DFT results

| formula | space group | system | functional | remark | result |
|---|---|---|---|---|---|
| MoSi2 (molybdenum disilicide) | I4/mmm | W at an interstitial site | PBEsol on r2SCAN geometries | not checked against measurements; may not be converged with the cell's size; it pushes an atom of Mo off its site | dissolution energy of W, referenced to bulk W 7.95 eV |
| interstitial O near the interface of SiO2 on Si3N4 | - | 2.9 Å into the amorphous Si3N4 from interface 1, bonded to 2 Si at charge +1, bonded to 2 Si at charge -2, Fermi level at the VBM of amorphous Si3N4, against O2 molecules | HSE06 hybrid DFT | one site in one model; includes a wider rearrangement of the stack; not converged with the cell's size; not checked against measurements | formation energy (q = -1) -0.12 eV |
| short-circuited Mo(110)/Pca2_1-Hf0.5Zr0.5O2(001)/Mo(110) heterostructure | - | 8 cation planes thick, ordered alloy, bcc Mo strained to fit the film, abrupt single-domain model, polarization counted from cubic fluorite, with 1/6 O removed for each outermost cation at its top interface, polarized away from the top interface | PBEsol on r2SCAN+rVV10 geometries | not checked against measurements | out-of-plane electric field in the film (negative when opposite to the polarization) -1.4 MV/cm |
| near-interface V_O, amorphous SiO2 on 1L MoS2 | - | 2.5 Å into the amorphous SiO2 from interface 1, total charge 0, reaction: Si-Si + H2O → Si-OH + H-Si | RPBE | one path at one site in one model; not checked against measurements | transition-state energy, ETS, with the bare neutral site and H2O in the gas phase as the energy zero 1.11 eV; final-state energy, EFS, with the bare neutral site and H2O in the gas phase as the energy zero -1.96 eV |
| gas-phase reaction AlH2(EtCp) → AlH2 + EtCp | - | - | RPBE//PBE0-D3(BJ) | not checked against measurements | 298 K enthalpy of reaction 276.7 kJ mol⁻¹ |
| second intermediate in the aqueous cleavage of the Al-O bond of Al(OH)2(H2O)-OSi(OH)3 (a cluster model of a silicate of Al) by HO2⁻ (keeping its O-O bond) | - | 3 further explicit waters, etchant at 1 mol/L, a path on which the metal first binds the new group; at this point: with the bond whole and a new group other than water on the metal | B3LYP-D4/C-PCM | - | Al(central)–O(leaving) bond length 2.088 Å |
| gas-phase dissociation TMDSO → CH3SiH(O)CH3 + SiHMe2 | - | parent molecule: 1,1,3,3-tetramethyldisiloxane | CCSD(T)//ωB97X-D3(BJ) | not checked against measurements | 0 K bond dissociation energy 5.85 eV |
| gas-phase reaction e + SiCl2(SH) → SiCl(SH) + Cl⁺ + 2e | - | - | CCSD(T)//ωB97X-D3(BJ) | not checked against measurements | thermochemical reaction threshold ΔE(0 K) 15.65 eV |